Calculated properties

Bi2RuAlO6 [Fm-3m], at 2 GPa | PBE (remark: doubtful) | net moment: 0.06 μB per atom
Mg4Ir10CoNiB4 [P4/m], -3.6% biaxial strain in the (001) plane, other dimensions held | r²SCAN | net moment: 0.20 μB per atom
MnFe$_{2}$Pt [P3m1] | PBE (remark: doubtful) | net moment: 2.09 μB per atom
Nb$_{9}$Os$_{4}$Fe$_{2}$ [Cmm2] | PBE | net moment: 0.12 μB per atom
MnAu$_{2}$ [I4/mmm], ε$_{biax}$ = -3% in the (001) plane | PBE | net moment: 1.36 μB per atom [lab value: unstrained MnAu2 (I4/mmm): saturation moment per atom = 1.16 μB (in a saturating field, field-induced ferromagnetic state, above 20 kOe)]
FeCo3Ni [R3m] | LDA | net moment: 1.57 μB per atom
La2CoSiO6 [P4/mmm] | HSEsol | net moment: 0.10 μB per atom
W$_{8}$CoCuSi$_{2}$ [P422] | PBEsol | net moment: 0.02 μB per atom